{"compound": "MgIn₂Se₂S₂", "space_group": "P1", "method": "r2SCAN+D3(BJ)", "remark": "doubtful: it includes the strain energy of another functional's geometry", "formation energy referenced to the I-4 phases of MgIn₂Se₄ and MgIn₂S₄ [meV/atom]": 2.287}